First-principles data

Mg<sub>4</sub>NiPb (space group P4/nbm), (110) slab, ISPIN = 1 | r2SCAN | surface energy: 0.7 J/m²
MgAl(HAsO<sub>4</sub>)(AsO<sub>4</sub>)·2H<sub>2</sub>O (space group P2<sub>1</sub>), (001) slab | r²SCAN+rVV10 | surface energy: 0.8 J/m²